Simulation summary

compound & system & functional & remark & result \\
\hline
reaction Mo(PhMe)2* → Mo(cyclo[C(CH2)CHCHCHCHCH])(PhMe)* + H* on Mo(110) precovered with 9.1 NH per nm² & lateral cell area: 1.75 nm² & harmonic transition-state theory on RPBE//rev-vdW-DF2 & the layer has a lower arrangement that the search missed; the barrier may be too high, as the path starts above the reactants' lowest state; the layer rearranges into a higher form than its reference, and a lower one may exist; any barrier to entering the layer is left out; may be too fast, as any rise to the separated fragments isn't counted & log10 of the unblocked reaction probability per gas-surface encounter at 300 °C (no blocking by the layer) -27.0 \\
BH₃(ads) → BH₂(ads) + H(ads) on Me-amd-precovered (2.4 nm⁻²) Ru(101̄5) & 1.69 nm² cell, Me-amd: N,N'-dimethylacetamidinate & harmonic transition-state theory on r2SCAN+rVV10//rev-vdW-DF2 & the same calculation in rev-vdW-DF2 missed its lab check on clean surfaces' barriers; any barrier to entering the layer is left out & log10 of the unblocked reaction probability per gas-surface encounter at 300 °C (no blocking by the layer) 0.0 \\
elementary step SiHCl₃(ads) → SiCl₃(ads) + H(ads) on Ni-terminated δ-Ni₂Si(100) (cell axes b < a < c) at Ni precoverage of 22.9 nm⁻² & lateral cell area: 1.05 nm² & harmonic transition-state theory on RPBE//rev-vdW-DF2 & the saddle is mainly another motion than the bond's breaking; may be too fast, as any rise to the separated fragments isn't counted & log₁₀ of the surface reaction probability per collision from the gas phase at 300 °C -4.7 \\
N(CH₃)₂ dissociation step Al(N(CH₃)₂)3* → Al(N(CH₃)₂)2* + N(CH₃)₂* on Al/Sc-terminated Al₃Sc(111), Cl precoverage 6.9 nm⁻² & lateral cell area: 2.03 nm² & harmonic transition-state theory on RPBE//rev-vdW-DF2 & may be too fast, as any rise to the separated fragments isn't counted & log10 of the unblocked reaction probability per gas-surface encounter at 300 °C (no blocking by the layer) -26.0 \\